transition-state theory on rev-vdW-DF2//r²SCAN+rVV10 run on clean ruthenium (0001) surface, reaction [C9H21NO3Si]H* + Ru(EtCp)2 → [C9H21NO3Si]Ru(EtCp)* + EtCpH (Ru(EtCp)2 = bis(ethylcyclopentadienyl)ruthenium) at a full inhibitor layer of (3-aminopropyl)triethoxysilane (bound by APTES → SiC9H22NO3* + ½ H2; 1.3 per nm²), 10 Pa gas pressure, 1.57 nm² cell (remark: not checked against measurements; from a constrained structure, not a true saddle; with estimated vibrations) finished: common logarithm of the forward reaction rate coefficient (per second, from the adsorbed state) at 250 °C = -10.5
rev-vdW-DF2//r²SCAN+rVV10 run on amorphous HfO2 with 6.7 OH per nm², carrying the product of Mo(cht)(CO)3 → Mo(cht)(CO)2* + CO, reaction Mo(cht)(CO)2* + H2 → MoH(cht)(CO)2* + H* (with that H on an atom that held the fragment, with further changes of bonds), 1.19 nm² cell (remark: not checked against measurements; one patch of a glass that a learned potential made; other bonds change too; the precursor's own reaction is doubtful; the reference surface relaxed to a lower form; the surface rearranged as it relaxed) finished: E(adsorbed products) − E(separated reactants) = 0.34 eV
ωB97M-V//r²SCAN+rVV10 run on amorphous SiO₂ surface bearing 4.1 OH groups per nm², bis(ethylcyclopentadienyl)ruthenium adsorbed on a full inhibitor layer of (tert-butyl)(dimethylamino)dimethylsilane (bound by SiMe2(tBu)(NMe2) + H* → SiC6H15* + C2H7N; 2.1 per nm²), slab cell with a surface area of 1.45 nm² (remark: not checked against measurements; one patch of a glass that a learned potential made; the slab has a lower form) finished: molecular E_ads, negative for exothermic adsorption = -0.95 eV
optB88-vdW//r²SCAN+rVV10 run on bare W(110), reaction [C4H9S]* + TaCl5 → Cl* + [C4H9S]TaCl4 at a full inhibitor layer of butanethiol (bound by BuSH → C4H9S* + ½ H2; 6.1 per nm²), 1.48 nm² cell (remark: not checked against measurements; from a constrained structure, not a true saddle) finished: E_TS relative to the separated reactants = 3.12 eV, surface reaction barrier starting from the adsorbed state = 3.91 eV
optB88-vdW//r²SCAN+rVV10 run on clean copper (111) surface, reaction Si(NCO)4 → Si(NCO)3* + NCO* at a full inhibitor layer of butanethiol (bound by BuSH → C4H9S* + ½ H2; 6.1 per nm²), slab cell with a surface area of 1.48 nm² (remark: not checked against measurements; from a constrained structure, not a true saddle; includes a rearrangement of the surface; the inhibitors move aside, over an unknown barrier) finished: E_TS relative to the separated reactants = 5.24 eV, surface reaction barrier starting from the adsorbed state = 5.81 eV, TS energy on the inhibited surface relative to that on the uninhibited surface, each at its best site = 4.78 eV
transition-state theory on rev-vdW-DF2//r²SCAN+rVV10 run on bare TiN(100), reaction Mo(cht)(CO)3 → Mo(cht)(CO)2* + CO* (Mo(cht)(CO)3 = tricarbonyl(cycloheptatriene)molybdenum) at a full inhibitor layer of acetylacetone (enol) (bound by Hacac → C5H7O2* + ½ H2; 3.4 per nm²), 1.78 nm² cell, gas at 10 Pa (remark: not checked against measurements; from a constrained structure, not a true saddle; with estimated vibrations) finished: log10 of the reaction probability per surface collision at 250 °C = -46.6
transition-state theory on r²SCAN+rVV10 run on β-Si3N4(0001) with 6.0 OH and 6.0 NH per nm², carrying the product of O-H* + Ru(EtCp)(NC4H4) → O-Ru(EtCp)* + pyrrole, reaction Ru(EtCp)* + H2 → RuH* + EtCpH, 10 Pa gas pressure, 1.50 nm² cell (remark: not checked against measurements; a spin crossing wasn't calculated; other bonds change too; the saddle may be that of another motion; the slab has a lower form; with estimated vibrations) finished: lg(r_net / s⁻¹) per site, competing pathways excluded, T = 150 °C = -41.0, lg(r_net / s⁻¹) per site, competing pathways excluded, T = 250 °C = -32.6, lg(r_net / s⁻¹) per site, competing pathways excluded, T = 350 °C = -27.0, lg(r_net / s⁻¹) per site, competing pathways excluded, T = 450 °C = -22.9